## gaseous Fe(CO)3(PH3), name: tricarbonyl(phosphine)iron
binary-encounter-Bethe (BEB) theory on Hartree-Fock orbitals with an ωB97M-V threshold results
remark: not checked against measurements; a ground state's spin is unsure
ionization rate constant Kiz for Maxwellian electrons at Te = 2 eV: 6.1e-16 m³/s
ionization rate constant Kiz for Maxwellian electrons at Te = 3 eV: 3.2e-15 m³/s
ionization rate constant Kiz for Maxwellian electrons at Te = 5 eV: 1.7e-14 m³/s

## the reaction SiHCl3* → SiHCl2* + Cl* on Si-terminated NbSi2(10-12) precovered with 13.7 Si per nm², 1.53 nm² cell
r2SCAN+rVV10//rev-vdW-DF2 results
remark: the same calculation in rev-vdW-DF2 missed its lab check on clean surfaces' barriers; the surface itself rearranges; the layer has a lower arrangement that the search missed
transition-state energy relative to the separately adsorbed products: 2.04 eV

## an Al vacancy near the interface of pseudomorphic Al0.5Ga0.5N on GaN(0001), 6.0 Å into the Al0.5Ga0.5N from interface 2, the N face, (000-1), of GaN against Al0.5Ga0.5N, at a site bonded to 4 N
HISS results
remark: one site in one model; the defect moves or rebonds away from this site; a broken-symmetry spin state; the same calculation in HSE06 missed its lab check
effective correlation energy U_eff at charge state +1: 0.87 eV

## non-crystalline In-Zn oxide of metal composition In:Zn = 1:5, Zn atom (neighbours O at 1.93, 1.95 and 2.02 Å; H at 1.75 Å; nearest metal Zn at 2.67 Å; 1.75 Å from the defect) at an O vacancy with one H 3.3 Å away (charge 0; as H on metal; the missing O was bonded to 4 Zn; the metals nearest to the vacant site are In at 1.8 Å, Zn at 2.0 Å, Zn at 2.1 Å, In at 2.5 Å and Zn at 3.4 Å)
HSE06 on r2SCAN geometries results
remark: a learned potential made the glass; it may ionize in a larger cell; this form is never the stable one in HSE06
atomic s spin population ρs in the PAW sphere: -0.002 electrons
p contribution to the atom's net spin in its projector augmented-wave (PAW) sphere: 0.002 electrons
d-orbital spin population in the atom's PAW sphere: 0.005 electrons